Calculations on K<sub>2</sub>AlRhSeS<sub>3</sub> [Cm] (superlattice period 1 + 1) with GGA-PBEsol yield a volume per atom of 20.6 Å^3/atom.
Calculations on NaLiPbGeBr<sub>3</sub>Cl<sub>3</sub> [R3] (superlattice period 2 + 2) with GGA-PBEsol yield a volume per atom of 27.2 Å^3/atom.
Calculations on ordered Cs<sub>0.5</sub>Rb<sub>1.5</sub>PtBiSb [Amm2] (superlattice period 1 + 1) with HSE06 hybrid DFT yield a volume per atom of 38.4 Å^3/atom.
Calculations on Y2SiGe [C2/m] (4 + 4 superlattice) with PET-OMAD-S (machine-learned potential) yield a volume per atom of 21.5 Å^3/atom.
Calculations on LiCa<sub>2</sub>CuO<sub>4</sub> [P4/mmm] with HSE06 hybrid DFT yield a volume per atom of 11.5 Å^3/atom.
With HSE06 hybrid DFT, we obtain for ordered In<sub>0.5</sub>Ga<sub>0.5</sub>P [P-42<sub>1</sub>m] (superlattice period 2 + 2) a volume per atom of 24.1 Å^3/atom.
Calculations on SrCo2Ga2 [Fddd] with MACE-MPA-0 (machine-learned potential) yield a volume per atom of 18.9 Å^3/atom.
Calculations on Cu<sub>2</sub>AgIn [Pmmn] with PET-OMAD-S (machine-learned potential) yield a volume per atom of 15.0 Å^3/atom.